We ran MS2 on a neutral Ge monovacancy (VGe) in tetragonal ordered Ti2Ge0.5Si0.5 [P4/mcc] (24-atom cell) and found that its density of states within about 0.4 eV of the Fermi energy is 0.744 states/eV per atom.
We ran r²SCAN on a substitutional Zn impurity at the In site (ZnIn) (site 1 of 4) in orthorhombic RhIn5 [Pmma] (1 in 20) and found that its unit cell dimension a is 8.874 Å, its unit cell dimension b is 4.095 Å, its cell length c is 7.347 Å, its ⟨d⟩ from the doped site to its 2 NNs is 2.603 Å and its volume change per atom is -1.899 %.
When HfZr3S7Se [P3m1] is calculated with HSE06+D3(BJ), the calculated width of the largest electronic gap close to EF is 1.202 eV and the calculated HOMO-LUMO gap is 1.202 eV.
When orthorhombic ordered Cd0.5Hg0.5O [Pmmn] is calculated with HSE06+D3(BJ), the calculated band gap is 0.0 eV.
We ran r²SCAN+D3(BJ) on monoclinic HfVSe3Te [Pm] and found that its density of states within about 0.4 eV of the Fermi energy is 0.401 states/eV per atom, its spin polarisation of the electronic states near the Fermi level is 62.97 % and its largest atomic spin magnetic moment is 1.585 μ_B.
When a substitutional Zr impurity at the Hf site (ZrHf) in tetragonal SrHfO3 (1 in 8) is calculated with SevenNet-l3i5 (machine-learned potential), the substitution energy is 0.8 eV.
When monoclinic ordered Pt2Al1.5In1.5 [Cm] is calculated with GGA-PBEsol, the density of states within about 0.4 eV of the Fermi energy is 0.203 states/eV per atom and the enthalpy of mixing ΔH_mix from the P-3m1 end members Pt2In3 and Pt2Al3 is 26.56 meV/atom.
When the trigonal IrCo (10-11) surface [P-3m1] (8.8 Å film) is calculated with GGA-PBEsol, the specific surface energy is 3.1 J/m2.
When Br substituting for I in a sheet of NbO2I (12.5% Br) is calculated with HSE (remark: doubtful), the valence band maximum below the vacuum level is 6.4 eV.
When neutral He in an interstitial position (He(i)) in hexagonal Mg14InBi [P-6m2] (48-atom cell) is calculated with r²SCAN, the density of states within about 0.4 eV of the Fermi energy is 0.376 states/eV per atom.
We ran AM05 on BaSr3O4 [Amm2] and found that its cell volume per atom is 24 Å³ per atom.
When orthorhombic TaNb2N3 [Imm2] is calculated with r²SCAN-L, the density of states within about 0.4 eV of the Fermi energy is 0.108 states/eV per atom.